Calculated properties

one Sb atom on a free-standing 1H-NbS2 monolayer with a top-bottom S vacancy pair at the closest possible separation (relaxed adsorption geometry) was studied in rev-vdW-DF2 (remark: the same calculation in r2SCAN+rVV10 missed its lab check), where its normal distance to the central plane of the 2D layer equals 2.33 Å.
Within r2SCAN+rVV10, a single Sc adatom on suspended graphene with a Stone–Wales (55-77) defect (at the first-order saddle point of the penetration path) is found to have a normal distance to the central plane of the 2D layer of 0.36 Å, an atoms-in-molecules (AIM) charge on Sc of 1.76 e, a Hirshfeld magnetic moment of Sc of 0.05 Bohr magnetons, a total magnetization of 1 Bohr magnetons, a nearest-neighbor Sc–C distance of 2.01 Å and a deformation energy of the sheet of 8.50 eV.
Within r2SCAN+rVV10, one Au atom on free-standing pristine graphene, at 2% biaxial tension (at the transition state for passing through) is found to have a normal distance to the central plane of the 2D layer of 0.76 Å, an atoms-in-molecules (AIM) charge on Au of 0.45 e, a Hirshfeld magnetic moment of Au of 0.09 Bohr magnetons, a total magnetization of 1 Bohr magnetons, a nearest-neighbor Au–C distance of 2.02 Å and a deformation energy of the sheet of 13.97 eV.
Sr (single atom) / free-standing pristine 1L 1T-HfSe2 (relaxed adsorption geometry) was studied in r2SCAN+rVV10 (remark: this method missed its lab check), where its normal distance to the central plane of the 2D layer equals 3.34 Å.
Within r2SCAN+rVV10, one Cr adatom on free-standing monolayer 1H-MoS2 with one Mo replaced by Re (relaxed adsorption geometry) (remark: this method missed its lab check) is found to have a normal distance to the central plane of the 2D layer of 3.03 Å.
Within r2SCAN+rVV10, one Pt atom on unsupported monolayer 1H-MoS2 with a 21.8° tilt boundary of pentagon-heptagon pairs, Mo-Mo bonded (relaxed adsorption geometry) (remark: this method missed its lab check) is found to have a normal distance to the central plane of the 2D layer of 1.23 Å.
Within r2SCAN+rVV10, Al adatom on freestanding 1H-MoS2 (monolayer, ε = 4% biaxial tension) with one S vacancy on each side, nearest to each other (at the first-order saddle point of the penetration path) is found to have a normal distance to the central plane of the 2D layer of 0.00 Å, an atoms-in-molecules (AIM) charge on Al of 1.30 e, a Hirshfeld magnetic moment of Al of 0.07 Bohr magnetons, a total magnetization of 1 Bohr magnetons, a nearest-neighbor Al–Mo distance of 2.43 Å and a deformation energy of the sheet of 2.12 eV.
Within r2SCAN+rVV10, single W atom on freestanding 1T-TiS2 monolayer with two S vacancies at nearest sites on opposite faces (relaxed adsorption geometry) (remark: this method missed its lab check) is found to have a normal distance to the central plane of the 2D layer of 1.78 Å.